Simulation summary

strontium bismuth vanadium oxide (Sr2BiVO6) (space group Cmc2_1) by r2SCAN => volume 16.6 Å³ per atom